Simulation summary

Crystal, Space group, Case, Functional, Remark, Result
"e + TiO(OH)2 → OH + TiO(OH)+ + 2e (dissociative ionization, gas phase)", -, -, B2GP-PLYP-D3(BJ)//ωB97X-D3(BJ), not checked against measurements, 0 K thermochemical limit for the reaction 12.27 eV
product complex of the gas-phase protolysis Ni(CH2CHCH2)Cp + HI → NiCpI + CH3CHCH2, -, multiplicity: singlet, PBE0-D3(BJ)//ωB97X-D3(BJ), not checked against measurements, "H_rel (298 K, separated reactants as zero) -127.6 kJ/mol"
reaction Ta((CH3)3CN)(N(CH3)2)(NH3)* → Ta((CH3)3CN)(NH3)* + N(CH3)2* on N-terminated ε-TaN(10-11), -, -, harmonic transition-state theory on r²SCAN+rVV10//rev-vdW-DF2, the same calculation in rev-vdW-DF2 missed its lab check on barriers, log10 of the forward rate coefficient in s⁻¹ at 200 °C 3.7; log10 of the forward rate coefficient in s⁻¹ at 300 °C 5.4; log10 of the forward rate coefficient in s⁻¹ at 400 °C 6.7; log10 of the reverse reaction rate per site in s⁻¹ at unit coverages and 300 °C 6.3
Mg_Al at the 180° domain wall parallel to (10-10) in hexagonal wurtzite AlN, -, "zigzag wall with the IDB* structure, biaxial strain ⊥ c = +2%, q = -1, wall area 93 Å²/defect, wall planarity enforced during motion", HSE06 on r²SCAN+rVV10 geometries, "not checked against measurements; uncorrected for its images' field, which can attract the wall", "energy barrier for the domain wall to step through the defect in the easier direction 2.376 eV; activation energy of the single wall step that crosses the defect, taken in the harder direction 2.583 eV; maximum cumulative energy rise as the domain wall passes the defect, easier direction 2.617 eV; overall energy barrier for the domain wall to pass the defect, harder direction 2.642 eV"
Ca-doped polar orthorhombic ZrO2 (Pca2₁) with Ca on 3.12% of cation sites and charge-compensating vacancies on 1.56% of O sites, -, "(001) thin film under +1% biaxial strain, one quasirandom Zr31CaO63 supercell", r²SCAN+rVV10, not checked against measurements, "average low-frequency dielectric constant at constant strain 26.1; out-of-plane static relative permittivity of the film, strain-clamped 28.4; mean optical dielectric constant 4.98; static relative permittivity εr along the long axis a at constant strain 22.0; clamped static relative permittivity along b 28.0; εc at fixed strain (static, polar axis) 28.4"
aqueous-phase reaction of HF with SiH(SiH3)(OH)-SiH3 (Si cluster model) that breaks the Si-Si bond, -, "3 added explicit waters, c(etchant) = 1 mol/L, associative path instead of the lowest path located", DLPNO-CCSD(T)/CBS//B3LYP-D4 plus ωB97M-V/SMD solvation, this method missed its lab check, Gibbs free energy barrier at 25 °C (largest rise from the reactants or any preceding minimum) 102.9 kJ/mol
amorphous In-Ga-Zn oxide (In:Ga:Zn = 4:2:3), -, "O atom (bonded to 2 In and 1 Ga at 1.86 to 2.10 Å), defect-free, quenched sample 6", r²SCAN with semicore states, such values missed their lab check; a learned potential made the glass, C_Q (e²qQ/h) of ¹⁷O 4.64 MHz
bare NiAl(110), -, "O atom (in CO; bonded to C) of reacted CO2 (split into O (on Al and Ni) and CO (on Ni)), coverage 1.08 per nm²", r²SCAN+rVV10, other products may be lower, length of the O–C bond 1.15 angstrom; perpendicular height above the outermost heavy atom of the adsorbate-free substrate 2.9 angstrom
"I-doped ZnO (P63mc, 6.25% of O sites substituted, 2.6×10²¹ cm⁻³)", -, "neutral dopants on a regular lattice, r2SCAN cell of the dopant-free crystal, SOC off", LAK on r²SCAN geometries, the same calculation in HSE06 missed its lab check; the Fermi level is uncertain, "EF relative to the VB edge 2.924 eV; increase in the optical gap ΔEg,opt 1.687 eV"
a-HfO2/a-SiO2 between TiN(001) electrodes with 1.7 extra O atoms per nm², -, O atom (bonded to 3 Hf at 2.05 to 2.25 Å; 2.8 Å from the defect's centre; 4.3 Å into the amorphous HfO2 from the electrode's outer plane) at N on O's site (2.0 Å into the amorphous HfO2 from the electrode's outer plane) in a stack, PBEsol ΔSCF on r²SCAN geometries, atoms' shifts narrowly missed their lab check; one small model of the interface; the shift's zero is unsure by a few tenths of an eV, "O 1s binding energy shift with respect to the average in defect-free amorphous HfO2 at 3–5.5 Å from the metal -0.09 eV; initial-state part of the O 1s XPS chemical shift, measured from the mean line position 3–5.5 Å away from the metal in amorphous HfO2 with the defect absent -0.06 eV; final-state component of the O 1s CLS vs. the mean line in defect-free a-HfO2 at 3–5.5 Å from the metal -0.03 eV"
InP, F-43m, "in shear on (110) along [1-10], other stresses relaxed", HSE06 on r²SCAN geometries, the same calculation in r2SCAN missed its lab check; another distortion may set in much earlier, theoretical shear strength estimated at the r2SCAN peak-stress strain 6.48 GPa
H⁺ dissociation from aqueous [TeOF3(OH)2]⁻ to form [TeO2F3(OH)]²⁻, -, -, r²SCAN-D4/SMD//B3LYP-D4 with no outer waters and a literature proton hydration energy, the same calculation in ωB97M-V/SMD missed its lab check; the method's mean absolute error on like measurements is 4.0 log units, negative base-10 logarithm of the acid dissociation constant at 25 °C 9.9
"As_Rh in RhAl(110) (Al/Rh-terminated, site depth 0.2 Å)", -, off-site relaxation of As, BEEF-vdW on rescaled rev-vdW-DF2 geometries, the same calculation in rev-vdW-DF2 missed its lab check on pure metals, "substitutional incorporation energy (As source: gaseous AsH3 minus 3/2 H2, Rh sink: crystalline Rh) 0.76 eV; energy change on moving the impurity to this site from an equivalent site 4.3 Å below the surface -2.42 eV"
alpha-aluminum(III) oxide, -, "Zn_i defect, defects of charge +2, no scattering by free electrons or holes, mean over crystal directions", PBEsol (partly with r²SCAN force constants) + T-matrix and Boltzmann transport, the same calculation in r2SCAN missed its lab check on dopants that give free carriers; the defect's scattering is probably a little low, concentration of defects at which the phonon thermal conductivity at 300 K falls by 10% 2.7e+19 cm^-3; concentration of defects at which the phonon thermal conductivity at 300 K falls by 50% 4.2e+20 cm^-3
clean TiN (100) facet, -, "reaction [Cl]* + Ru(EtCp)2 → EtCp* + [Cl]Ru(EtCp) (Ru(EtCp)2 = bis(ethylcyclopentadienyl)ruthenium) at a full inhibitor layer of chlorotrimethylsilane (bound by SiMe3Cl → SiC3H9* + Cl*; 2.2 per nm²), at a gas pressure of 10 Pa, in a 1.78 nm² simulation cell", transition-state theory on optB88-vdW//r²SCAN+rVV10, "not checked against measurements; from a constrained structure, not a true saddle; the reference layer relaxed to a lower form; with estimated vibrations", "log10 of the net turnover frequency in s⁻¹ at 150 °C, neglecting competing reactions -41.1; log10 of the net turnover frequency in s⁻¹ at 250 °C, neglecting competing reactions -32.8; log10 of the net turnover frequency in s⁻¹ at 350 °C, neglecting competing reactions -27.1"
substitutional defect N_S in an unsupported 1T-PtS2 sheet one monolayer thick, -, -, HSE, "such sites, shapes and spins missed their lab check", "net magnetic moment from spin at q = -1 0.0 μB; shortest N–Pt interatomic distance at charge -1 2.12 angstrom; net atomic charge of N from Bader analysis, charge state -1 -0.74 e"
skutterudite LaRu4Sb12, -, r2SCAN-relaxed structure, r²SCAN + Boltzmann transport with a constant relaxation time, this method missed its lab check on Hall coefficients for a constant mean free path, "normal Hall coefficient at 295 K (low field, negative for n-type conduction) 22.7 ×10⁻¹⁰ m³/C"
"acetic acid adsorbed on hydroxylated β-Ga2O3(010), with 5.8 terminal OH and 5.8 bridging OH per nm²", -, "molecular adsorbate, areal density 0.73 nm⁻²", r²SCAN+rVV10, -, shortest adsorbate–surface O–Ga distance 2.07 angstrom; minimum H···O distance of the O–H···O hydrogen bonds donated by the adsorbate 1.35 angstrom; largest-magnitude change in O-H bond length on adsorption (signed) 0.126 angstrom; largest-magnitude change in C-O bond length on adsorption (signed) -0.073 angstrom; largest change in C–C bond distance upon adsorption -0.004 angstrom
an antiparallel bilayer of GaSe-type AlS on H-MoTe2 in AbA BaaB stacking, -, "sites lettered from the bottom, anions in capitals, strained to a common lattice", HSE06 on r²SCAN+rVV10 geometries, not checked against measurements, K-point valence band edge referenced to the upper vacuum level -5.182 eV; fraction of the VBM probability density in layer 1 from the bottom 100 %; fraction of the VBM probability density in layer 2 from the bottom 0.00 %; CBM at M vs. vacuum (top surface) -3.945 eV; share of the CBM partial charge density in layer 1 from the bottom 3 %; share of the CBM partial charge density in layer 2 from the bottom 97 %
F-terminated Si(100)-(2×1) (one F per dimer atom), -, "etch step F2(g) → F (on a further Si) + F (on the site's neighbour Si and the site's own Sn), with the surface's Si-Sn (the named bond) parted (the first reaction of F2 near the Sn-Si back bond of (*Si)2SnF2; once the site has reacted with 1 F2; Sn in place of the reacting Si atom), A_cell = 1.18 nm²", HSE06-D3(BJ)//r²SCAN+rVV10, "its k-points omit Γ, so the gap may be too wide; the saddle may be that of another motion", "calculated band gap of the thin slab at the transition state, including surface states 1.82 eV"
Si–Cl bond cleavage by F⁻ in Si(SiH3)3–Cl (a cluster model of halogen-etched silicon) in aqueous solution, -, "no further explicit waters, etchant at 1 mol/L, direct path with no adduct", ωB97M-V/SMD//B3LYP-D4, "this method missed its lab check; rough, as its top isn't a saddle; with so few waters the separated reactants lie too high, so the etchant seems too reactive", Gibbs free energy barrier at 25 °C (largest rise from the reactants or any preceding minimum) 19.2 kJ/mol; decadic logarithm of the Eyring–Polanyi rate per bond in s⁻¹ at 25 °C with etchant at 1 mol dm⁻³ 9.4; log_10 of the per-bond second-order Eyring rate constant (M⁻¹ s⁻¹) at 25 °C in the dilute limit 9.4
silanol-terminated α-cristobalite SiO2(101) (4.9 single silanols/nm²) with 4.9 OH/nm² replaced by F, -, "reaction OH(surface) + 1/2 F2(g) → F(surface) + 1/2 O2(g) + 1/2 H2(g), 1.63 nm² slab cell", r²SCAN+rVV10, not checked against measurements, "integral reaction energy at this coverage, averaged from zero coverage -0.67 eV"
monoclinic hafnium(IV) oxide, P21/c, "(N_i + N_i) complex, charge +2, at a 3-fold site of O, C1 symmetry, local vibrational mode: the highest of 4, shared by the defect's N and N", r²SCAN, "its lab check passed, but had no case like this", harmonic vibrational wavenumber 1681 cm-1; harmonic vibrational wavenumber after double ¹⁴N → ¹⁵N substitution of the defect's two N atoms 1625 cm-1
one CH4 molecule on free-standing monolayer h-BN with a four-atom hole (one N and its three neighbours) whose 6 rim atoms are replaced by O, -, in its physisorption well, r²SCAN+rVV10, -, total magnetic moment 0.00 μB
amorphous indium zinc oxide with an atomic In:Zn ratio of 1:3, -, "Zn atom (bonded to 5 O; 3.44 Å from the defect) at an O vacancy holding one H (charge +1; as H on metal; the missing O was bonded to 1 In and 3 Zn; nearest metals In at 1.9 Å, Zn at 2.0 Å, Zn at 2.0 Å, Zn at 2.3 Å and Zn at 3.4 Å)", LAK on r²SCAN geometries, such values missed their lab check; a learned potential made the glass; includes a lasting rearrangement of the glass, ⁶⁷Zn NMR quadrupolar coupling parameter C_Q -14.6 MHz
otherwise Cl-terminated Si(001)-(2×1), -, "reaction CH3* + H* → CH4(g) (recombinative desorption) at the two atoms of one dimer (Ge-CH3 and Ge-H), A_cell = 2.36 nm²", r²SCAN+rVV10, "its k-points omit Γ, so the gap may be too wide", "post-reaction slab LUMO (vs. vacuum, any volatile product removed) -4.98 eV"
the aqueous equilibrium [Cu(H2O)6]²⁺ + C2H3O2⁻ ⇌ [Cu(C2H3O2)(H2O)5]⁺ + H2O, -, "ligand, in any protonation state: acetate", PBE0-D3(BJ)/SMD//B3LYP-D4 with no outer waters, the same calculation in ωB97M-V/SMD missed its lab check; the method's mean absolute error on like measurements is 8.8 log units, log10 of the association constant at 25 °C 10.9
single Rh atom adsorbed on W(211), -, -, transition-state theory on r²SCAN+rVV10 with PBEsol's prefactor, this method missed its lab check on barriers; the program warned about an electronic state; the slab's magnetism may be an artefact, single-path hopping rate in the most favorable direction at 25 °C 1500 s⁻¹; single-path hopping rate in the most favorable direction at 100 °C 100000 s⁻¹; single-path hopping rate in the most favorable direction at 250 °C 1.2e+07 s⁻¹; single-path hopping rate in the most favorable direction at 400 °C 1.8e+08 s⁻¹
TiO2 in the anatase structure with 1 interstitial Be accompanying 1 Be-for-Ti substitution per 16 formula units, -, "lowest-energy configuration found, zero stress, space group P1, axes of the ideal anatase cell with a ≤ b", r²SCAN+rVV10, not checked against measurements, lattice parameter a 3.772 angstrom; cell length b 3.779 angstrom; c 9.526 angstrom; volume per f.u. 33.94 Å^3; largest cell-angle deviation Δθ_max from 90° 0.1 deg
bare Cu(111), -, "ordered monolayer of the thiol C6HF5S (R-SH → RS* + ½ H2, R = pentafluorophenyl)", rev-vdW-DF2, "not checked against measurements; without the metal adatoms that real thiolates bind; a small difference, which magnifies errors", grafting energy per additional molecule between grafting densities of 2.60 and 3.04 nm⁻² (negative = favourable) -1.9 eV; grafting energy per additional molecule between grafting densities of 3.04 and 3.64 nm⁻² (negative = favourable) -0.6 eV
rhodium (211) surface with adsorbed SiH3, -, slab cell with a surface area of 1.07 nm², RPBE//rev-vdW-DF2, -, "ΔEf per adsorbate at 2.8 nm^-2 vs. SiH4(g) and H2(g), mean -2.11 eV"
amorphous indium zinc oxide with an atomic In:Zn ratio of 1:1, -, "Zn atom (bonded to 3 O; to 4 O without the defect; 1.73 Å from the defect) at an O vacancy (charge 0; the missing O was bonded to 1 In and 3 Zn; nearest metals In at 1.7 Å, Zn at 1.7 Å, Zn at 1.7 Å, Zn at 2.6 Å and Zn at 3.3 Å)", r²SCAN, such values missed their lab check; a learned potential made the glass, ⁶⁷Zn NMR quadrupolar coupling parameter C_Q 19.6 MHz; quadrupole asymmetry parameter η 0.26